Calculated properties

We ran DFT-PBE on rhombohedral Sc5In2N7 in R-3m and found that its a-axis lattice constant is 3.238 Å, its unit-cell edge length c is 55.30 Å, its volumetric mass density is 5.481 g/cc and its mean NN distance is 2.279 Å.
We ran DFT-PBEsol on SmNiFeSn2 in I-4m2 (at 2 GPa) and found that its a-axis lattice constant is 4.324 Å, its unit-cell edge length c is 10.59 Å, its volumetric mass density is 8.424 g/cc, its mean NN distance is 2.664 Å, its shortest Sn–X distance (X in the first shell) is 2.487 Å and its largest Sn–ligand distance in the first coordination shell is 2.487 Å.